{"compound": "pseudomorphic Pt film on Nb(110)", "method": "r2SCAN+rVV10", "lower principal misfit strain (positive if stretched) (against its own fcc (111)) [%]": -3.1, "higher principal misfit strain (positive if stretched) (against its own fcc (111)) [%]": 18.7, "biaxial misfit strain (positive if stretched) (against bcc (110) at the same volume per atom) [%]": 5.7}